Computed values

compound & symmetry & theory & remark & highest Γ-point phonon frequency [cm^-1] \\
\hline
MgSc2N & R-3m & HSE06 & without LO-TO splitting & 452 \\